Calculated properties

| crystal | symmetry | functional | remark | excess enthalpy over a mechanical mixture of R3m CdGa4P4S and R3m CdGa4P4Se [meV per atom] |
|---|---|---|---|---|
| Cd2Ga8P8SeS | Pm | SCAN | doubtful: it includes the strain energy of another functional's geometry | 0.193 |